DFT results

## RuSi [Pm-3m], dissolved Co, rich limits set by the pure elements or spontaneous vacancies, ignoring other compounds
RPBE on r2SCAN geometries results
remark: the same calculation in r2SCAN missed its lab check; a structure wasn't relaxed in its final electronic state; may not be converged with the cell's size; this route is in doubt
Ru-rich equilibrium activation enthalpy of diffusion via V_Si, with its most stable site as the zero of energy: 3.28 eV
equilibrium activation energy for diffusion by the Si vacancy mechanism, relative to its most stable site (Si-rich limit): 4.70 eV